r²SCAN molecular dynamics predicts that one impact of a neutral 50 eV Ar atom on initially bare Si(100), with buckled dimers (p(2×2)), after adding 13.5 F per nm² (incident along the normal, aimed at a point 0.1 Å from the middle of the widest gap between the top atoms, on a line that passes 1.44 Å from F 0.5 Å below the top and 0.89 Å from Si 3.5 Å below the top, slab at 0 K, depths below the host's highest atom, negative above it) (remark: the slab is thin for this impact; one trajectory, not a mean) has an instantaneous penetration depth of the projectile at 515.3 fs of 4.25 Å.